DFT results

When Mg diffusion in bulk Cu is calculated with PBEsol (remark: the same calculation in r2SCAN missed its lab check), the Mg–V pair migration energy (Cu sites) is 0.79 eV.